## Sn5STe4 (R-3m)
PET-MAD-S 1.6 (machine-learned potential) results
softest optical mode frequency at q = 0 (negative if unstable): -49.89 1/cm

## RuNi3GeSi3 (R3)
DFT-LDA results
density of electronic states g(E) within roughly 0.4 eV on either side of the Fermi level: 0.340 states/eV per atom

## GeSi11C2 (Cm), Si_C⁰ defect (site 2 of 2), periodic cell with 28 atoms
MS-PBEl results
density of electronic states g(E) within roughly 0.4 eV on either side of the Fermi level: 0.034 states/eV per atom

## Sc4RhInGa2(11-20) surface (R-3m), 7.1 Å thick film
r2SCAN meta-GGA results
density of electronic states g(E) within roughly 0.2 eV on either side of the Fermi level: 0.784 states/eV per atom

## Pd3NiSe4 (P4_2/m), V_Ni⁰ defect, periodic cell with 32 atoms
r2SCAN+rVV10 results
remark: doubtful: the average over energy may be far from the value at the Fermi level itself, and can even change the other way
density of electronic states g(E) within roughly 0.4 eV on either side of the Fermi level: 0.405 states/eV per atom

## BaSbAs2 (C2/m), Bi_Sb defect, 1 in every 8 substituted
r2SCAN meta-GGA results
density of electronic states g(E) within roughly 0.4 eV on either side of the Fermi level: 0.098 states/eV per atom

## TaNb2Mo5(1 0 0) surface (I4/mmm), 6.7 Å thick film
HSE12s results
remark: doubtful: it includes the strain energy of another functional's geometry
E_surf: 3.2 J/m²

## LuTeH (P-6m2)
DFT (PBEsol) results
second-order elastic constant C13: 43.71 GPa
second-order elastic constant C33: 161.7 GPa
second-order elastic constant C44: 74.73 GPa
Poisson's ratio νH in the Hill approximation: 0.189
polycrystalline longitudinal sound velocity: 4.136 km s⁻¹
aggregate shear-wave velocity VS: 2.562 km s⁻¹

## Hf2Au3(1 0 1) surface (P4/nmm), 10.2 Å thick film
r2SCAN+D3(BJ) results
density of electronic states g(E) within roughly 0.2 eV on either side of the Fermi level: 0.565 states/eV per atom

## ScCu4P2 (R-3m)
r2SCAN+rVV10 results
density of electronic states g(E) within roughly 0.2 eV on either side of the Fermi level: 0.171 states/eV per atom

## FeCo3Ni3 (R3m)
DFT (PBEsol) results
remark: without LO-TO splitting
highest-frequency Γ mode without LO–TO splitting: 295 1/cm

## LaCoPdSb2 (P4/nmm)
vdW-DF2 results
remark: doubtful: it includes the strain energy of another functional's geometry
E_form: -0.4 eV/atom

## Ca2BiF(0 0 1) surface (P2_1/c), 6.9 Å thick film
GW (G0W0 from r2SCAN) results
calculated band gap: 2.4 eV

## Rh3In(1 0 0) surface (I4/mmm), 5.9 Å thick film
DFT (PBEsol) results
density of electronic states g(E) within roughly 0.2 eV on either side of the Fermi level: 1.329 states/eV per atom

## Y2RuFe3 (P6_3/mmc)
HSE06 hybrid DFT results
density of electronic states g(E) within roughly 0.4 eV on either side of the Fermi level: 0.502 states/eV per atom
spin polarization P close to the Fermi level: -38.36 %
largest atomic spin magnetic moment: 2.964 μ_B

## Ba3CaSe4 (Cmmm)
r2SCAN meta-GGA results
a-axis length: 9.176 Å
unit-cell parameter b: 12.96 Å
cell length c: 4.585 Å

## ThZn4(1 0 0) surface (I4/mmm), 8.4 Å thick film
r2SCAN+SOC results
electron work function: 4.0 eV

## Sr3Co2O4Cl2 (I4/mmm)
HSE06 hybrid DFT results
largest atomic spin magnetic moment: 2.468 μ_B

## Ti2MnRh2CuGa2 (P-4m2), V_Cu⁰ defect, 32-atom host supercell, chemical potentials taken from the elemental phases
SevenNet-0 (machine-learned potential) results
energy of formation: 0.0 eV

## CaZnGe (P63/mmc)
r2SCAN+rVV10 results
E_form: -0.6 eV/atom

## Y3RhPd2Sn3(10-10) surface (P-62m), 19.5 Å thick film
HSE06 hybrid DFT results
density of electronic states g(E) within roughly 0.2 eV on either side of the Fermi level: 0.363 states/eV per atom

## TaW3Se6Te2 (P3m1), As_Te defect (next to 3 Ta), 1 in every 6 substituted
PET-MAD-S 1.6 (machine-learned potential) results
remark: doubtful: it includes the strain energy of another functional's geometry
ΔE_sub: 0.5 eV

## La3Ni2Ge2(1 0 0) surface (Immm), 6.4 Å thick film
HSE06 hybrid DFT results
electron work function: 2.9 eV

## ZrSc3N4 (Pm-3m), V_Sc⁰ defect, periodic cell with 32 atoms
DFT (PBEsol) results
density of electronic states g(E) within roughly 0.4 eV on either side of the Fermi level: 0.088 states/eV per atom